DFT results

Task: estimate the HSE06 on r²SCAN geometries result for an In atom (with a share of the trapped electrons; neighbours O at 2.16, 2.30, 2.33 and 2.42 Å; nearest metal Zn at 2.66 Å; 3.46 Å from the defect) at interstitial H (charge -1; as a hydroxyl; nearest metals Zn at 2.3 Å, Zn at 2.6 Å, Zn at 2.6 Å, In at 2.7 Å and Zn at 2.9 Å) in amorphous InGaZnO$_4$ generated with a cooling rate of 3 K/ps (remark: such values missed their lab check, which had only other elements; a learned potential made the glass; metals trap two of the electrons, and in HSE06 such forms are almost never as stable as charge +1; includes a lasting rearrangement of the glass).
Answer: C_Q(¹¹⁵In) -315 MHz and asymmetry parameter of the nuclear quadrupole interaction 0.28